Task: estimate the hybrid DFT (HSE06) result for chalcopyrite copper indium ditelluride (biaxially strained by -1% in the (001) plane).
Answer: cell length a 6.185 Å, unit cell dimension c 12.65 Å, D<sub>calc</sub> 5.950 g/cm³, mean NN distance 2.651 Å, shortest Cu nearest-neighbour distance 2.600 Å and longest Cu–X distance (X = first-shell neighbor) 2.600 Å
In experiments on unstrained CuInTe2 (chalcopyrite, I-42d), the density is 6.1 g/cm³. In experiments on unstrained CuInTe2 (tetragonal, I-42d), a = 6.179, c = 12.36 Å.

Q: What does r2SCAN+D3(BJ) give for AuNCO in No. 148?
A: The D<sub>calc</sub> is 5.727 g/cm³, the mean NN distance is 1.411 Å, the cell length a is 16.17 Å, the unit cell dimension c is 5.506 Å and the mean distance d<sub>avg</sub> of the 2 nearest atoms from the Au site is 2.062 Å.

Task: estimate the DFT (PBEsol) result for Sc8TeSe3 in I4mm.
Answer: average volume per atom 22.2 Å3/atom

Q: What does hybrid DFT (HSE06) give for Al<sub>6</sub>N<sub>4</sub>PAs in No. 156 (at the lattice parameters of Ga<sub>6</sub>N<sub>4</sub>PAs)?
A: The computed band gap E<sub>g</sub> is 0.00 eV.